Simulation summary

Q: What does PET-OMat-S (machine-learned potential) give for Bi2 Ga1 In2 P1 (P3m1) (remark: metallic, and in good metals electrons carry most of the heat; the lattice part leaves out scattering by electrons, so may be too high)?
A: The lowest optical phonon at the zone centre (negative if imaginary) is 21.78 cm⁻¹, the mean lattice thermal conductivity at 300 K is 1.773 W/(m K), the lattice thermal conductivity across the c axis at 300 K is 1.939 W/(m K), the lattice thermal conductivity along the c axis at 300 K is 1.441 W/(m K) and the mean lattice thermal conductivity at 300 K with a single isotope of each element is 1.776 W/(m K).

Q: What does GFN1-xTB (tight binding) give for Al2 As3 Ga1 (P3m1) (biaxial ε∥ = -2%, (10-10) plane)?
A: The energy relative to the unstrained cell is 6.414 meV/atom and the mean in-plane stress, positive in tension is -2.322 GPa.

Q: What does optPBE-vdW give for Ta3Nb3As3SbP2 (C2)?
A: The energy of mixing from TaNbAsP and TaNbAsSb in the Imm2 structure is 41.89 meV/atom.

Q: What does AM05 give for As1 Ni5 Si1 (P4/mmm) (constrained to the Ni5GaAs lattice)?
A: The theoretical band gap is 0.00 eV.

Q: What does PET-OMat-S (machine-learned potential) give for Ag1 La2 Sr1 (P4mm)?
A: The volume is 35.3 Å³/atom.

Task: estimate the DFT-HSE06 result for Al1 Ga2 In1 Sb4 (Amm2).
Answer: theoretical band gap 0.74 eV

Task: estimate the MACE-MPA-0 (machine-learned potential) result for Ag1 Ni1 Te1 (P4/nmm).
Answer: bulk modulus 63 GPa

Q: What does optB88-vdW give for F4 H2 Hg1 (C2/m) (at 3 gigapascals) (remark: without LO-TO splitting)?
A: The highest zone-center phonon frequency is 1845 cm-1.

Q: What does DFT-PBEsol give for Cl4 In2 Rb1 Tl1 (P2/m)?
A: The lowest optical phonon at the zone centre (negative if imaginary) is -38.86 cm⁻¹, the mean electronic relative permittivity is 4.301 and the long-wavelength refractive index (mean over directions) is 2.074.

Task: estimate the PET-OMAD-S (machine-learned potential) result for Pt1 Rh1 Ru1 V1 (Pmmm).
Answer: volume 13.5 Å³/atom

Task: estimate the HSE03 result for TaIn2 (P4/mmm).
Answer: volume 21.5 Å³/atom

Task: estimate the DFT-r2SCAN result for Ba2 Co1 Cu2 O2 Se2 (I4/mmm) (remark: doubtful).
Answer: shear modulus (Hill average) 21.51 GPa, Young's modulus (Hill average) 58.61 GPa, elastic constant C11 128.2 GPa, elastic constant C12 32.69 GPa, elastic constant C13 56.20 GPa and elastic constant C33 94.36 GPa

Q: What does DSH give for K2TlAsCl6 (R3)?
A: The theoretical smallest direct gap is 3.887 eV.

Task: estimate the M06-SX result for ZrPt2S2Te4 (P3m1).
Answer: theoretical band gap 0.00 eV

Q: What does MS1 give for C1 Ge1 Si6 (R3m) (at 5 gigapascals)?
A: The density of states within about 0.2 eV of the Fermi level is 0.029 states/eV per atom.

Q: What does DFT-HSE06 give for Br2 Cl4 Cs1 Li1 Sn1 (C2)?
A: The formation energy is -1.45 eV/atom.

Task: estimate the DFT-r2SCAN result for In4 La3 S12 Y1 (Pm).
Answer: mean distance from Y to its 6 nearest neighbours 2.832 Å and mean distance from La to its 6 nearest neighbours 2.952 Å

Q: What does AM05 give for LaCu2InO4 (P-3m1)?
A: The volume is 16.0 Å³/atom.

Task: estimate the RS-DDH result for K1 P1 Sr1 (F-43m).
Answer: theoretical band gap 2.20 eV

Q: What does DFT-HSE06 give for Cd1 Pb3 S1 Te3 (Amm2) (constrained to the Pb3ZnSTe3 lattice)?
A: The theoretical band gap is 0.92 eV.

Task: estimate the HSEsol result for HfZrSi2O8 (I-4) (-1.2% biaxial strain in the (001) plane).
Answer: theoretical band gap 6.10 eV

Task: estimate the DFT-HSE06 result for Ir1 Rh5 (P4/mmm).
Answer: density of states within about 0.2 eV of the Fermi level 0.871 states/eV per atom

Q: What does DFT-r2SCAN give for BaCaZnTe3 (Cmcm)?
A: The mean electronic relative permittivity is 6.392 and the long-wavelength refractive index (mean over directions) is 2.528.

Q: What does AM05 give for Cd2 Hg2 Mg1 S5 (R3m)?
A: The theoretical smallest direct gap is 0.495 eV.

Task: estimate the DFT-HSE06 result for Co2 Ni3 Rh1 Zn6 (Immm).
Answer: volume 12.0 Å³/atom

Q: What does PET-MAD-S 1.6 (machine-learned potential) give for Ge1 Si1 Ta2 V2 (P4mm) (remark: without LO-TO splitting)?
A: The highest zone-center phonon frequency is 413 cm-1.

Task: estimate the DFT-HSE06 result for Ba2 I1 O5 (C2) (constrained to the Sr2O5I lattice).
Answer: theoretical band gap 0.00 eV

Task: estimate the DFT-r2SCAN result for C2 Co1 Lu1 (Amm2) (+2.25% shear deformation between [001] and [010]).
Answer: mean distance to the nearest neighbour 1.797 Å, shortest distance from C to its first shell of neighbours 1.376 Å and longest distance from C to its first shell of neighbours 1.376 Å

Task: estimate the DFT (LDA) result for ordered Zn0.8Hg0.2O (I4/m).
Answer: elastic constant C33 286.8 GPa, elastic constant C44 69.37 GPa, Poisson's ratio (Hill average) 0.344, longitudinal speed of sound in a polycrystal 5.703 km/s, transverse speed of sound in a polycrystal 2.784 km/s and elastic Debye temperature 428.9 K

Q: What does DFT-PBEsol give for Cd1 N2 Si1 (I-42d) (biaxial ε∥ = -1.5%, (001) plane)?
A: The volume is 11.6 Å³/atom.

Task: estimate the EAM (force field) result for Pt1 Ti1 Zr2 (P4/mmm).
Answer: bulk modulus 126 GPa

Task: estimate the DFT-r2SCAN result for Ca1 Li2 Na2 P2 (R-3m) (under uniaxial strain of -2.4% in the [1-100] direction).
Answer: static dielectric constant 13.7